First-principles data

With r²SCAN+rVV10, we obtain for Co2NiCu3As3 (space group Amm2) a density of 8.62 g/cm³, an energy above competing phases of 173 meV/atom, a cohesive energy of 4.06 eV/atom and a states at Fermi level of 0.56 per eV per atom.